Q: What does HSE give for the (010) surface of beta-PtI₂ (space group P2₁/c) (t_film = 17.0 Å)?
A: The CBM depth below vacuum is 4.9 eV.

Q: What does GGA-PBEsol give for HfTaC₂ (space group P4/mmm)?
A: The volume per atom is 12 Å^3/atom.